Calculated properties

crystal, space group, case, method, remark, result
"disordered RuO₂ layer on Ru(0001), with 3.8 OH per nm² (a model of ruthenium's native oxide)", -, "reaction OH* + AcOH → OAc* + H2O (AcOH = acetic acid), lateral cell area 1.57 nm², under 10 Pa of gas", transition-state theory on r2SCAN+rVV10, this method missed its lab check on sticking probabilities; an upper limit; no saddle was found; one patch of a glass that a learned potential made; the path is probably at a poor site, log10 of the reactive uptake coefficient at 250 °C 0.0
α-AlF3(11-20), -, "reaction Al(CO)* + 3 F* → Al vacancy + AlF3(CO)(g) at a top Al atom (originally bonded to 5 F), 1.39 nm² cell", r2SCAN+rVV10, not checked against measurements, energy cost of releasing the etch product from the surface into the gas phase 4.41 eV
NiF₂(110) surface, -, "reaction Ni(CH3)* + F* + CH4(g) → Ni(CH3)2* + HF(g) at a top Ni atom (originally bonded to 5 F), 1.20 nm² slab cell", r2SCAN+rVV10, not checked against measurements; includes a rearrangement of the surface, energy change on ligand uptake 2.26 eV
production of NH₂⁻ plus TaF by dissociative attachment of a free electron to vapor-phase TaF(NH₂), -, -, CCSD(T)//ωB97X-D3(BJ), not checked against measurements; a ground state's spin is unsure; spin-contaminated, thermochemical threshold at 0 K 3.70 eV
gaseous SbBr3, -, name: antimony tribromide, ωB97X-D3(BJ), -, Sb–Br distance (center to ligand) 2.469 Å; minimum Br-Sb-Br angle 97 °; largest ∠Br–Sb–Br 98 °
"vacancy-compensated Cd-doped Pca2₁ Hf₀.₅Zr₀.₅O₂, Cd on 6.25% of cation sites and vacancies on 3.12% of O sites", -, "stress-free, single Hf₁₅Zr₁₅Cd₂O₆₂ special quasirandom structure, collective polarization reversal through the Pbcm intermediate with oxygen crossing the cation planes", r2SCAN+rVV10, -, V/N_cation at the transition state 33.12 Å3; computed E_gap (at the transition state) 3.39 eV
monoclinic HfO₂(1̄11) hydroxylated to 2.3 bridged and 2.3 terminal OH groups/nm², -, "surface O atom (bonded to 3 Hf, and to Hf of the adsorbate; 1.4 Å below the adsorbate-free surface's top heavy atom) beside the adsorbed product of the step O-H* + O-Hf(NMe2)3* → (O)2Hf(NMe2)2* + HNMe2 (earlier: Hf(NMe2)4 binds at O-H and loses NMe2 as HNMe2), 0.76 nm⁻² coverage", r2SCAN ΔSCF on r2SCAN+rVV10 geometries, "its lab check passed, but had no case like this; the product may have lower forms", "EB(O 1s) (adsorbate-free surface E_vac = 0, calibrated to one experimental line) 534.79 eV; O 1s core-level shift with respect to the substrate line -0.41 eV; O 1s XPS shift due to initial-state effects, measured from the substrate's own peak -0.35 eV; relaxation contribution to the O 1s chemical shift with respect to the substrate peak -0.06 eV"
gaseous Ta(O)Me2⁻, -, anion of: dimethyloxotantalum, ωB97M-V//ωB97X-D3(BJ), -, ground-state spin multiplicity (2S + 1) 1
non-crystalline Nb₂O₅, -, "one Ne atom, most stable site in a single supercell, center 2.61 Å from the nearest unperturbed host atom, shortest guest–host distance d(Ne–O) = 2.67 Å", rev-vdW-DF2 on r2SCAN+rVV10 geometries, not checked against measurements; a learned potential made the glass, "ΔE_sol (free gas → dissolved state, negative if exothermic) 0.02 eV"
intermediate 1 in the scission of the Ga-P bond of GaP (cluster model GaCl₂(H₂O)-PH₂) by H₃PO₄ in an aqueous medium, -, "3 further explicit waters, etchant at 1 mol/L, a path on which the metal first binds the new group; at this point: with the bond whole and a new group other than water on the metal", ωB97M-V/SMD//B3LYP-D4, -, Wiberg bond order (WBO) of the gallium–phosphorus bond to the leaving group 0.95; IAO charge on the central Ga atom 0.77 e; IAO charge on the leaving P -0.19 e
polar orthorhombic (Pca21) HfO2 with Ti on 12.5% of the cation sites, -, "(001) film at -2% biaxial strain, one quasi-random Hf28Ti4O64 cell, single domain, axis 1 the long one and 3 along the polarization as counted from fluorite", LDA, not checked against measurements, elastic constant C11 488 GPa; elastic constant C22 423 GPa; elastic constant C33 434 GPa; elastic constant C23 161 GPa; elastic constant C13 155 GPa; elastic constant C12 215 GPa
bare Cu(111) slab, -, "reaction [C5H4N]* + RuCp2 → C5H5* + [C5H4N]Ru(C5H5)* (RuCp2 = bis(cyclopentadienyl)ruthenium) at a full inhibitor layer of pyridine (bound by pyridine → C5H4N* + ½ H2; 4.7 per nm²), in-plane cell area 1.48 nm²", r2SCAN+rVV10, "not checked against measurements; from a constrained structure, not a true saddle", "transition-state level, with the zero of energy at the separated reactants 5.99 eV; activation energy Ea referenced to the adsorbed state 6.60 eV"
bare Ru(0001) slab, -, "HfCl4 adsorbed on a full inhibitor layer of 3-hexyne (bound by hexyne → C6H9* + ½ H2; 3.2 per nm²), in-plane cell area 1.57 nm²", transition-state theory on r2SCAN+rVV10, not checked against measurements; with estimated vibrations, "activation energy for molecular desorption from the Arrhenius equation at 250 °C 0.37 eV; log10 A (s⁻¹), molecular desorption, 250 °C 16.5; log10(k_des/s⁻¹) for molecular desorption at 150 °C 12.0; log10(k_des/s⁻¹) for molecular desorption at 250 °C 12.9"
RhSi, Pnma, "freestanding 0.64-nm-thick (001)-oriented thin film, 8 atomic layers, Si termination top and bottom, bulk-truncated d12(Si–Rh) = 0.93 Å", PBEsol + non-self-consistent spin-orbit coupling on rescaled r2SCAN geometries, -, N(EF) 0.539 states/(eV atom)
"clean Si₀.₂₅Ge₀.₇₅(001)-(2×1), coherently strained to the Si lattice constant (−3.0%)", -, "reaction PH3(g) → PH2* + H* (dissociative adsorption) at the two atoms of one dimer (bare Si and bare Si), in-plane supercell area 2.36 nm²", r2SCAN+rVV10, one random arrangement of the alloy, zero-point correction to Ea from the adsorbed state -0.10 eV; ΔE_ZPE of the TS with respect to the separated reactants -0.01 eV; zero-point vibrational energy (ZPVE) correction to the adsorption energy of the reactant before it reacts 0.10 eV; zero-point vibrational energy (ZPVE) correction to the reaction energy of the product relative to the separated reactants 0.06 eV
the aqueous cleavage of the Ga-N bond of [Ga(OH)3-NH2]⁻ (a cluster model of GaN in an alkali) by H2O2 (keeping its O-O bond), -, "3 further explicit waters, etchant at 1 mol/L, a path on which the metal first binds the new group", r2SCAN-D4/SMD//B3LYP-D4, "this method missed its lab check; the change with temperature is unreliable; the metal has fewer neighbors than in many solids, so may react far more easily than its film; the metal may hold too few waters; ωB97M-V's barriers on metals are below measured ones", log10 of the pseudo-first-order Eyring rate constant per bond in s⁻¹ at 80 °C and 1 mol/L etchant 8.4
quartz (SiO₂), P3₂21, "O monovacancy complexed with H at an interstitial site (V_{O}–Hᵢ), charge 0, spin 1/2, about C1 symmetry, nucleus: H with 1 Si at 1.45 Å, part of the defect, 2.79 Å from the atom with the most spin", HSE, this charge is never the stable one, A_iso(¹H) 1.11 MHz; ¹H anisotropic hyperfine constant b (A∥ = a + 2b) 1.52 MHz; N↑ − N↓ in the atom's Voronoi cell 0.001 electrons
"P21/c HfO₂ with 6.25% of the cations replaced by Al, charge-balanced by O vacancies at 1.56% site concentration", -, "polar-phase (111) in-plane lattice, ε∥ = -2%, this phase in its lowest-energy epitaxial orientation, single quasirandom Hf₃₀Al₂O₆₃ supercell", r²SCAN, not checked against measurements; the monoclinic phase is strongly distorted, "mean static relative permittivity at constant strain 20.3; εzz(0) at fixed strain, z along the film normal, long axis ≈55° and twofold axis ≈55° from z, z within its acute angle 18.8; tr(ε∞)/3 4.45; lowest eigenvalue of the clamped static dielectric tensor 14.5; middle principal static relative permittivity at fixed strain 20.2; largest principal static εr at constant strain 26.3"
single interstitial Zr atom in a-TaN, -, "optimized from starting points in the largest free-volume pockets, avg. over sites", RPBE on r2SCAN geometries, not checked against measurements; a learned potential made the glass, solution energy with bulk zirconium as the reference state -0.82 eV
aqueous [AuCl(H2O)], -, "linear, singlet", ωB97M-V/SMD//B3LYP-D4 with no outer waters, -, WBO(Au–Cl) 0.53; Wiberg bond index between gold and the aqua ligand 0.25
InGaZnO4, P2/m, "Rh on Ga's site, with its cations ordered, in its lowest form at each charge", HSE, not checked against measurements, defect relaxation volume for q = 0 4.5 Å3
"hydroxylated monoclinic ZrO2(-111), with 4.5 bridging OH per nm²", -, "full inhibitor layer of acetylacetone (enol) (bound by Hacac + OH* → C5H7O2* + H2O), 1.33 nm² cell, 3.0 molecules per nm²", r2SCAN+rVV10, -, mean d(O-Zr) of the bonds to the surface 2.23 Å; mean Bader charge of the largest adsorbed fragment of a molecule -0.76 e; dipole moment change per cell with respect to the uninhibited surface (positive end outward = positive) 0.91 e Å
Ir(111)-(2×2) with 0.25 ML of O in fcc sites, -, "C atom (bonded to H and 2 C, and to Ir of the surface; C-C 1.42 to 1.47 Å, C-surface Ir 2.30 Å; one of 2 alike) of intact adsorbed benzene, 0.98 nm⁻² coverage", r2SCAN ΔSCF on r2SCAN+rVV10 geometries, not checked against measurements; a bond of the surface opens, "core-level C 1s binding-energy shift (relative to C bonded to H and 2 C in gaseous C6H6, after adding the adsorbate-free surface's work function) -0.33 eV; initial-state part of the C 1s shift (relative to C bonded to H and 2 C in gaseous C6H6, after adding the adsorbate-free surface's work function) 2.63 eV; final-state (screening) part of the C 1s shift (relative to C bonded to H and 2 C in gaseous C6H6, after adding the adsorbate-free surface's work function) -2.96 eV"
TiSi, Pnma, "(001) facet, outer planes as cut: Si/Ti/Ti/Si at depths of 0.0/0.1/1.4/1.5 Å, axes: 6.5 × 3.6 × 5.0 Å", r2SCAN+rVV10//rev-vdW-DF2, not checked against measurements, work function φ 4.14 eV